DFT results

C15H10F2N2O5 (Pc) was studied in r2SCAN+rVV10 shifted to the HSE06 gap, where its direct absorption edge (α = 1 μm⁻¹) equals 3.10 eV, its calculated absorption onset relative to the band gap equals 0.11 eV, its direct absorption edge (α = 10 μm⁻¹) equals 3.86 eV, its α_dir(589 nm) equals 0.00 per μm and its limiting efficiency of a 0.5-micrometre-thick solar cell based on the direct absorption spectrum equals 2.4 %.
As2HfO8Ra (C2/m) was studied in r2SCAN shifted to the HSE06 gap, where its direct absorption edge (α = 1 μm⁻¹) equals 6.40 eV, its calculated absorption onset relative to the band gap equals 0.36 eV, its direct absorption edge (α = 10 μm⁻¹) equals 7.04 eV, its α_dir(589 nm) equals 0.00 per μm and its limiting efficiency of a 0.5-micrometre-thick solar cell based on the direct absorption spectrum equals 0.0 %.
BF5Mg (C2/c) was studied in r2SCAN shifted to the HSE06 gap, where its direct absorption edge (α = 1 μm⁻¹) equals 10.05 eV, its calculated absorption onset relative to the band gap equals 0.13 eV, its direct absorption edge (α = 10 μm⁻¹) equals 11.64 eV, its α_dir(589 nm) equals 0.00 per μm and its limiting efficiency of a 0.5-micrometre-thick solar cell based on the direct absorption spectrum equals 0.0 %.
CsCaTbBr6 (P-31c) was studied in r2SCAN+rVV10 shifted to the HSE06 gap (remark: 4f levels left out), where its direct absorption edge (α = 1 μm⁻¹) equals 5.96 eV, its calculated absorption onset relative to the band gap equals 0.02 eV, its direct absorption edge (α = 10 μm⁻¹) equals 6.03 eV, its α_dir(589 nm) equals 0.00 per μm and its limiting efficiency of a 0.5-micrometre-thick solar cell based on the direct absorption spectrum equals 0.0 %.
Within r2SCAN shifted to the HSE06 gap, C4N4NiTl2 (P2_1/c) is found to have a direct absorption edge (α = 1 μm⁻¹) of 3.58 eV, a calculated absorption onset relative to the band gap of 0.25 eV, a direct absorption edge (α = 10 μm⁻¹) of 3.59 eV, an α_dir(589 nm) of 0.00 per μm and a limiting efficiency of a 0.5-micrometre-thick solar cell based on the direct absorption spectrum of 0.9 %.
Within r2SCAN+U shifted to the HSE06 gap, Mn2O12S3 (C2/c) is found to have a direct absorption edge (α = 1 μm⁻¹) of 2.99 eV, a calculated absorption onset relative to the band gap of 0.15 eV, a direct absorption edge (α = 10 μm⁻¹) of 3.19 eV, an α_dir(589 nm) of 0.00 per μm and a limiting efficiency of a 0.5-micrometre-thick solar cell based on the direct absorption spectrum of 4.7 %.
K2(H6TeO6)(NO3)2·2H2O (P2_1/c) was studied in r2SCAN shifted to the HSE06 gap, where its direct absorption edge (α = 1 μm⁻¹) equals 5.84 eV, its calculated absorption onset relative to the band gap equals 0.53 eV, its direct absorption edge (α = 10 μm⁻¹) equals 6.68 eV, its α_dir(589 nm) equals 0.00 per μm and its limiting efficiency of a 0.5-micrometre-thick solar cell based on the direct absorption spectrum equals 0.0 %.
RbCaBiBr6 (P312) was studied in r2SCAN shifted to the HSE06 gap with spin–orbit coupling, where its direct absorption edge (α = 1 μm⁻¹) equals 3.23 eV, its calculated absorption onset relative to the band gap equals 0.01 eV, its direct absorption edge (α = 10 μm⁻¹) equals 3.36 eV, its α_dir(589 nm) equals 0.00 per μm and its limiting efficiency of a 0.5-micrometre-thick solar cell based on the direct absorption spectrum equals 2.6 %.
Within r2SCAN+rVV10 shifted to the HSE06 gap, Ba3Br2O2 (C2/m) is found to have a direct absorption edge (α = 1 μm⁻¹) of 4.60 eV, a calculated absorption onset relative to the band gap of 0.82 eV, a direct absorption edge (α = 10 μm⁻¹) of 5.61 eV, an α_dir(589 nm) of 0.00 per μm and a limiting efficiency of a 0.5-micrometre-thick solar cell based on the direct absorption spectrum of 0.0 %.
Rb3ThU2O9 (P3m1) was studied in r2SCAN+U shifted to the HSE06 gap, where its direct absorption edge (α = 1 μm⁻¹) equals 4.56 eV, its calculated absorption onset relative to the band gap equals 1.69 eV, its direct absorption edge (α = 10 μm⁻¹) equals 4.67 eV, its α_dir(589 nm) equals 0.00 per μm and its limiting efficiency of a 0.5-micrometre-thick solar cell based on the direct absorption spectrum equals 0.1 %.
CsBiSnCl6 (P312) was studied in r2SCAN shifted to the HSE06 gap with spin–orbit coupling, where its direct absorption edge (α = 1 μm⁻¹) equals 3.76 eV, its calculated absorption onset relative to the band gap equals 0.83 eV, its direct absorption edge (α = 10 μm⁻¹) equals 3.86 eV, its α_dir(589 nm) equals 0.00 per μm and its limiting efficiency of a 0.5-micrometre-thick solar cell based on the direct absorption spectrum equals 1.6 %.
KNpO4Rb (I4mm) was studied in r2SCAN shifted to the HSE06 gap, where its direct absorption edge (α = 1 μm⁻¹) equals 4.41 eV, its calculated absorption onset relative to the band gap equals 0.88 eV, its direct absorption edge (α = 10 μm⁻¹) equals 4.50 eV, its α_dir(589 nm) equals 0.00 per μm and its limiting efficiency of a 0.5-micrometre-thick solar cell based on the direct absorption spectrum equals 0.0 %.